formula & case & theory & remark & k$_{B}$ T² d ln k/dT for the reaction from the adsorbed state at 250 °C [eV] & log10 of the first-order rate constant for reaction of the adsorbed species, in s⁻¹, at 250 °C & base-10 logarithm of the reactive sticking coefficient, 250 °C \\
\hline
amorphous SiO2 with 4.1 OH per nm² & reaction [C4H9O3P]H* + HfCl4 → [C4H9O3P]HfCl3* + HCl at a full inhibitor layer of butylphosphonic acid (bound by BuPO3H2 + OH* → PC4H10O3* + H2O; 3.4 per nm²), less one molecule per cell,, 1.45 nm² cell, gas at 10 Pa & transition-state theory on ωB97M-V//r²SCAN+rVV10 & not checked against measurements; from a constrained structure, not a true saddle; one patch of a glass that a learned potential made; the constraint may raise the top; the products lie above the transition state; the slab has a lower form; with estimated vibrations & 0.70 & 6.4 & 0.0 \\